Simulation summary

gallium aluminum phosphide GaAlP₂ (P-4m2), +1% biaxial strain in the (001) plane; GFN1-xTB (tight binding); strain energy per atom 1.433 meV/atom; ⟨σ_∥⟩ (tension positive) 1.023 GPa
potassium lanthanum ruthenium oxide KLaRu₂O₆ (P4/mmm), -2.4% uniaxial strain along [001]; SevenNet-0 (machine-learned potential); strain energy per atom 4.059 meV/atom; tension-positive uniaxial stress -4.315 GPa